DFT results

DFT (LDA) run on monoclinic S1 Se1 Sn4 Te4 (No. 10) finished: lowest optical phonon at the zone centre (negative if imaginary) = 43.72 cm⁻¹